Calculated properties

Compound, Symmetry, System, Functional, Remark, ΔE_sub [eV]
tetragonal Ir3ZnGa2, P4/mmm, "Mg_Zn, substitution level 1/4", HSE06, -, -0.52
orthorhombic Ba2Pt3CuGe4, C222, "Al_Pt (4-fold site), substitution level 1/9", HSE06, -, 0.67
MnCo4Pd, P2/m, "Au substituting for Pd, 1 in 6", r2SCAN, -, 0.47
A15 W, -, "La_W (14-fold site), substitution level 1/32", PET-OMat-S (machine-learned potential), -, 4.06
trigonal In3SbTe2, P-3m1, "P_Te, substitution level 1/8", PET-OMAD-S (machine-learned potential), -, 0.77
monoclinic Cd2HgZn3Se6, Cm, "S_Se (next to 1 Cd, 2 Hg and 1 Zn), substitution level 1/18", r2SCAN+SOC, doubtful: it includes the strain energy of another functional's geometry, -0.10
trigonal CdZn7S7Se, P3m1, "Sb_Se, substitution level 1/4", PBEsol+D3, doubtful: it includes the strain energy of another functional's geometry, 2.11
tetragonal HfRh2Ga, P4/mmm, "Au_Rh, substitution level 1/16", MACE-MPA-0 (machine-learned potential), -, 1.58
tetragonal HfIrAl5, P4/mmm, "Nb_Hf, substitution level 1/4", HSE06, -, 0.64
trigonal Sn3Ge3Se5Te, P3m1, "Sb_Sn (site 2 of 3), substitution level 1/9", SevenNet-0 (machine-learned potential), -, 0.58
hexagonal Nb3S4, P63/m, "F_S (6-fold site), substitution level 1/16", r2SCAN+D3(BJ)+SOC, -, -0.53
Cu2HgSnS4, I-42m, "Ni substituting for Cu, 1 in 8", GAM, doubtful: it includes the strain energy of another functional's geometry, 0.62
trigonal Ba5V5O14, P-3m1, "Ti_V (site 2 of 3), substitution level 1/5", r2SCAN, "doubtful: the run may have ended in a false, metastable or unconverged electronic or spin state", -1.32
Co2ZnGe, P4/mmm, "Ni substituting for Co, 1 in 16", r2SCAN, -, -0.96
MgCd5Se4Te2, P3m1, "P substituting for Se (site 3 of 4), 1 in 12", r2SCAN+D4, -, 2.16
monoclinic Nb5Ru6Pt, C2/m, "Ta_Nb (site 3 of 3), substitution level 1/10", PET-OMat-S (machine-learned potential), -, -0.38
chalcopyrite CdSnP2, -, "Mo_Sn, substitution level 1/8", r2SCAN+D3(BJ)-ATM, -, 0.97
Hf3TaAl2C2, P3m1, "Zr substituting for Hf (site 2 of 3), 1 in 12", r2SCAN+SOC, doubtful: it includes the strain energy of another functional's geometry, 0.09
Cu7Ge, Fm-3m, "Sb substituting for Ge, 1 in 4", r2SCAN, doubtful, 0.57
Pd7Cu4Ga, P-3m1, "Pt substituting for Pd (next to 6 Cu and 8 Pd), 1 in 21", GAM, doubtful: it includes the strain energy of another functional's geometry, 0.03
trigonal MnRhP, P31m, "Cu_Rh, substitution level 1/9", PBEsol, -, 1.10
Ag2In2S3Te, C2, "As substituting for S (site 2 of 2), 1 in 12", PET-OMat-S (machine-learned potential), -, 1.25
rutile GeO2, P42/mnm, "Pb_Ge, substitution level 1/8", r2SCAN, doubtful, 3.92
rhombohedral SrNiAl2, R-3m, "Ga_Al, substitution level 1/16", PBEsol, -, -0.22
L12 Pt3Sn, Pm-3m, "Ag substituting for Sn, 1 in 8", r2SCAN, -, 1.49
In2AlPSb2, Cm, "Mg substituting for Al (next to 2 P and 2 Sb), 1 in 6", r2SCAN, -, -0.16
orthorhombic BaAu2SiSe4, I222, "Sb_Si, substitution level 1/4", r2SCAN+rVV10+SOC, doubtful: it includes the strain energy of another functional's geometry, 1.84
orthorhombic Ba2MgGa4Al3, C222, "Pb_Ga (site 3 of 3), substitution level 1/12", LDA, doubtful: it includes the strain energy of another functional's geometry, 0.31
Cd3Zn2S2Se3, Cm, "As substituting for Se (next to 1 Cd and 3 Zn), 1 in 9", r2SCAN, -, 2.15
orthorhombic TiGeTe4, Cmc21, "P_Te (site 4 of 4), substitution level 1/24", r2SCAN+D3(BJ), -, 0.65
rhombohedral Na2AgTlF6, R3, "In_Tl, substitution level 1/4", mBEEF, doubtful: it includes the strain energy of another functional's geometry, -3.18
Sc8P3S4O, R-3m, "C substituting for P, 1 in 6", PBEsol, -, 1.39